Computed values

Calculations on orthorhombic Rh$_{3}$Al intermetallic (Pmmn, orthorhombic) with r²SCAN yield a volume per atom of 14 Å³/atom.
Calculations on trigonal Cu$_{4}$Ag$_{3}$Sn$_{3}$ intermetallic (P3m1, trigonal) with revTPSS yield a density of electronic states g(E) within roughly 0.2 eV on either side of the Fermi level of 0.363 states/eV per atom.